Computed values

## rhombohedral AlBSb2 (#160), Hg substituting for Al, 1 in 7
PET-OMat-S (machine-learned potential) results
substitutional energy: 0.84 eV

## cubic AuAgIn (#216), Pb substituting for In, 1 in 8
GGA-PBEsol results
substitutional energy: 0.42 eV

## θ-TaN (#187), Bi substituting for Ta, 1 in 18
r²SCAN results
substitutional energy: 7.32 eV

## Se (P3121), Sb substituting for Se, under -0.8% of biaxial strain in the (0001) plane, 1 in 27
PET-OMat-S (machine-learned potential) results
substitutional energy: 0.07 eV

## hexagonal MoSeTe (#187), P substituting for Te, 1 in 8
PET-MAD-S 1.6+D3(BJ) (machine-learned potential) results
substitutional energy: -0.11 eV

## R8 Si, substitutional As dopant (site 2 of 2), 1 in 32
GGA-PBEsol results
remark: doubtful
substitutional energy: 0.46 eV

## half-Heusler TaRuSb, Co substituting for Ru, 1 in 8
GGA-PBEsol results
remark: doubtful
substitutional energy: 0.79 eV

## PbSnSeTe (R3m), Br substituting for Te, 1 in 7
GGA-PBEsol results
remark: doubtful
substitutional energy: -0.65 eV

## Al2GaN3 (P3m1), Mg substituting for Al (site 1 of 4), 1 in 16
r²SCAN results
substitutional energy: 3.43 eV

## cubic CoCuAl (#216), In substituting for Al, 1 in 8
SevenNet-l3i5 (machine-learned potential) results
substitutional energy: 0.94 eV

## beta-CsCl, K substituting for Cs, 1 in 16
LDA results
substitutional energy: 0.30 eV

## Y2C2IBr, P substituting for Br in a sheet, 1 in 4
vdW-DF2 results
substitutional energy: 2.98 eV